When Mn7Co intermetallic in Im-3m is calculated with r²SCAN, with independent particles, the k (film, λ = 193 nm) is 1.74, the thin-film refractive index (n) at λ = 193 nm is 1.05 and the absorber thickness for OD = 3 at λ = 193 nm is 65 nm.
We ran r²SCAN+rVV10 on the (02-21) surface plane of nitrogen oxide trifluoride (NOF3) in R3m and found that its E_surf is 0.1 J/m^2.
We ran r²SCAN on thorium sesquicarbide (Th2C3) in I-43d and found that its ratio of the second-largest to the largest principal plasma energy is 1, its solar absorption efficiency of a flat surface is 49 %, its daylight transmittance at a film thickness of 10 nm is 25 %, its LSPR quality factor −ε′/ε″ (λ = 633 nm) is 0.00, its R at 633 nm is 44 % and its polarization-dependent reflectance difference (633 nm) is 0 points.
When InCd3AsSe2S in Pmm2 is calculated with r²SCAN, the elastic shear modulus is 18 GPa and the Young's modulus (Y) is 50 GPa.
We ran r²SCAN on the (321) surface of Ta3NbTc4 in Im-3m and found that its E_surf is 3.4 J/m^2.
We ran strained cells' stresses (r²SCAN+rVV10) on Ga2Se5 in C2 (temperature: 900, bands: hse06, carriers: holes, doping: 19) and found that its input longitudinal modulus for the AMSET calculation is 38 GPa.
We ran r²SCAN on PaCu3 intermetallic in Pmmn and found that its cell volume per atom is 16 Å3/atom.
We ran r²SCAN+rVV10 on Tl4CaTe7 (thallium calcium telluride) in P4/mbm (non-spin-polarized) and found that its E_form is -0.4 eV/atom.
We ran r²SCAN+U on distrontium cuprate (Sr2CuO3) in Immm and found that its total magnetic moment per atom is 0.0 μB per atom.
When MgScTi6N8 (magnesium scandium titanium nitride) in Fm-3m is calculated with r²SCAN, the photon-energy span of the hyperbolic band is 0.00 eV, the CIE 1976 a,b chroma is 18, the lightness index L* is 52, the color coordinate a* is 17, the b* is -4 and the smallest eigenvalue of the plasma frequency tensor is 5.78 eV.
When CaSn4Te5 (calcium tin telluride) in P4/nmm is calculated with r²SCAN+rVV10, the lattice contribution to the thermal conductivity along a at 300 K (Boltzmann transport, r2SCAN functional) is 2.07 W/m·K, the b-axis κl at T = 300 K obtained by solving the BTE with the r²SCAN functional is 2.07 W/m·K, the c-axis phonon thermal conductivity κph at T = 300 K (Boltzmann transport equation, r²SCAN meta-GGA) is 0.91 W/m·K, the mean free path above which phonons carry half of the heat at 300 K (Boltzmann transport, r²SCAN) is 3.9 nm, the average lattice thermal conductivity κL at 300 K without isotope scattering (Boltzmann transport equation, r2SCAN) is 1.70 W/m·K and the four-phonon scattering fraction for heat-carrying modes at 300 K from the Boltzmann transport equation with r2SCAN is 26.2 %.
When Ag2MgSnSe4 (silver magnesium tin selenide) in I-4 is calculated with r²SCAN, the E_form is -0.6 eV/atom.
When Cs2Rb4O in I4/mmm is calculated with r²SCAN, the cell volume per atom is 70 Å3/atom.
When NbTiCdLiO6 in Pc is calculated with HSE, the E_form is -2.5 eV/atom.
When ordered Zr0.5Ti0.5RuRhAl in R-3m is calculated with HSE, the total magnetic moment per atom is 0.0 μB per atom.
We ran r²SCAN+rVV10 on MgBeSe2 in I-42d and found that its E_form is -1.2 eV/atom.
We ran r²SCAN on Sn2CuSbTe3Se in R3m and found that its cell volume per atom is 29 Å3/atom.
When the (001) CdAg2GeS4 surface in P-42m is calculated with r²SCAN (remark: may be polar), the E_surf is 1.1 J/m^2.
When the (101) surface plane of HfCu intermetallic in P4/nmm is calculated with r²SCAN, the E_surf is 2.2 J/m^2.
When MgSr2TeO6 in R-3 is calculated with HSE, the calculated energy band gap is 4.6 eV.
When the (10-1) surface plane of Ba2MgO3 (barium magnesium oxide) in C2/c is calculated with r²SCAN, the E_surf is 0.7 J/m^2.
When the (21-30) surface of LiBeSb in P63mc is calculated with r²SCAN+rVV10, the E_surf is 0.8 J/m^2.
We ran GGA-PBEsol on CaNbPd6 intermetallic in Fm-3m and found that its E_form is -0.5 eV/atom.
We ran r²SCAN on PmCu2BS4 in P3121 (temperature: 300) and found that its c-axis phonon thermal conductivity κph at T = 300 K (Boltzmann transport equation, r²SCAN meta-GGA) is 2.02 W/m·K.